We ran r2SCAN+rVV10 on the (110) surface of rock-salt YSb (space group Fm-3m) (ending in half a plane of YSb over YSb) and found that its direction-averaged surface stress (tensile positive) is 0.7 N/m.
We ran r2SCAN on an ErGeTi(101) slab (space group P4/nmm) (outermost layer a half layer of Ge, subsurface Ti) and found that its direction-averaged surface stress (tensile positive) is 0.7 N/m.
We ran r2SCAN+rVV10 on the (0001) surface of BaAuSb (space group P63/mmc) (ending in half a plane of Ba over AuSb) and found that its direction-averaged surface stress (tensile positive) is 0.1 N/m.
We ran r2SCAN on the (103) surface of KRh2P2 (space group I4/mmm) (ending in Rh over P) and found that its direction-averaged surface stress (tensile positive) is 0.0 N/m.
We ran r2SCAN+U on a columbite CoNb2O6(110) slab (outermost layer O, subsurface O and CoNb) and found that its direction-averaged surface stress (tensile positive) is -0.7 N/m.
We ran r2SCAN on the (100) surface of NpH2 (space group Fm-3m) (ending in half a plane of H over Np) and found that its direction-averaged surface stress (tensile positive) is 2.6 N/m.
We ran r2SCAN on a Ba2O6RuSr(100) slab (space group I4/m) (outermost layer O, subsurface O and Ba2SrRuO2) and found that its direction-averaged surface stress (tensile positive) is 0.6 N/m.
When an As4GeSe7(10-14) slab (space group P-3m1) (outermost layer Se, subsurface Se and GeAs4Se3) is calculated with r2SCAN+rVV10, the direction-averaged surface stress (tensile positive) is -0.1 N/m.
When the (101) surface of Sr2Pb2EuCu3O8 (space group P4/mmm) (ending in 0.5 O (out of CuO2) over half a plane of Cu, CuO1.5 (out of CuO2) and O) is calculated with r2SCAN, the direction-averaged surface stress (tensile positive) is 1.0 N/m.
When a P2Pd2Sr(112) slab (space group I4/mmm) (outermost layer P, subsurface SrPd2) is calculated with r2SCAN, the direction-averaged surface stress (tensile positive) is 0.5 N/m.
When a β-HPd(110) slab (outermost layer HPd, subsurface HPd) is calculated with r2SCAN, the direction-averaged surface stress (tensile positive) is 0.7 N/m.
When a PbYb(001) slab (space group P4/mmm) (outermost layer a half layer of Yb, subsurface Pb) is calculated with r2SCAN, the direction-averaged surface stress (tensile positive) is -0.4 N/m.
When an As4Ca3Ga2(010) slab (space group Pnnm) (outermost layer Ca, subsurface As) is calculated with r2SCAN, the direction-averaged surface stress (tensile positive) is 0.2 N/m.
We ran r2SCAN on the (110) surface of Gd3ZnO (space group Pm-3m) (ending in half a plane of Gd over GdZnO) and found that its direction-averaged surface stress (tensile positive) is 2.1 N/m.
We ran r2SCAN+rVV10 on an Ag3CsSe2(001) slab (space group C2/m) (outermost layer Cs, subsurface Se) and found that its direction-averaged surface stress (tensile positive) is 0.2 N/m.
When a SSc2(100) slab (space group P4/nmm) (outermost layer a half layer of SSc2, subsurface SSc2) is calculated with r2SCAN, the direction-averaged surface stress (tensile positive) is 1.3 N/m.
When a Ba2Bi2O5(011) slab (space group P2_1/c) (outermost layer Bi, subsurface O) is calculated with r2SCAN, the direction-averaged surface stress (tensile positive) is -0.2 N/m.
We ran r2SCAN+rVV10 on a BaPd2Se4(001) slab (space group P2_1/m) (outermost layer BaSe, subsurface Se) and found that its direction-averaged surface stress (tensile positive) is 0.1 N/m.
We ran r2SCAN on a C3S6Ta6Y(101) slab (space group C2/m) (outermost layer 3 S, subsurface YTa6C3) and found that its direction-averaged surface stress (tensile positive) is 2.0 N/m.
When the (101) surface of YbPdGa (space group Pnma) (ending in PdGa over Ga) is calculated with r2SCAN, the direction-averaged surface stress (tensile positive) is 0.7 N/m.
We ran r2SCAN on an Au2Ga2Sr(112) slab (space group P4/nmm) (outermost layer AuGa, subsurface Sr2Au2Ga2) and found that its direction-averaged surface stress (tensile positive) is 0.8 N/m.
We ran r2SCAN on an As3LaSi(110) slab (space group Pna2_1) (outermost layer La, subsurface LaAs) and found that its direction-averaged surface stress (tensile positive) is 0.8 N/m.
We ran r2SCAN on the (111) surface of SrCaCuSi3 (space group Fmmm) (ending in CuSi over SrCa) and found that its direction-averaged surface stress (tensile positive) is 0.1 N/m.
We ran r2SCAN on an AlHfPt(10-10) slab (space group P-62m) (outermost layer Hf, subsurface Pt) and found that its direction-averaged surface stress (tensile positive) is 1.5 N/m.